formula  system  theory  result
an isolated pair of neutral K and Ba atoms  lowest electronic state found  scalar-relativistic r²SCAN  energy of the next electron configuration found above the lowest (3 Å apart) 0.23 eV; energy of the next electron configuration found above the lowest (3.25 Å apart) 0.31 eV; energy of the next electron configuration found above the lowest (3.5 Å apart) 0.13 eV; energy of the next electron configuration found above the lowest (3.75 Å apart) 0.03 eV
an isolated pair of neutral Cr and Lu atoms  lowest electronic state found  scalar-relativistic r²SCAN  energy of the next electron configuration found above the lowest (0.7 Å apart) 0.95 eV; energy of the next electron configuration found above the lowest (1.1 Å apart) 0.56 eV; energy of the next electron configuration found above the lowest (1.3 Å apart) 0.70 eV; energy of the next electron configuration found above the lowest (1.4 Å apart) 0.53 eV; energy of the next electron configuration found above the lowest (1.5 Å apart) 0.11 eV; energy of the next electron configuration found above the lowest (1.6 Å apart) 0.71 eV
two-atom system of uncharged Kr and Nb in free space  lowest electronic state found  scalar-relativistic r²SCAN  energy of the next electron configuration found above the lowest (2.8 Å apart) 0.40 eV
two-atom system of uncharged Be and N in free space  lowest electronic state found  scalar-relativistic r²SCAN  energy of the next electron configuration found above the lowest (1.2 Å apart) 0.38 eV; energy of the next electron configuration found above the lowest (1.3 Å apart) 0.29 eV